Compound	Space group	Functional	Remark	ΔE<sub>mix</sub> vs. R-3m VCo<sub>2</sub>Ni and R-3m TaCo<sub>2</sub>Ni [meV atom⁻¹]
TaV<sub>2</sub>Co<sub>6</sub>Ni<sub>3</sub>	R-3m	WC	doubtful: it includes the strain energy of another functional's geometry	16.31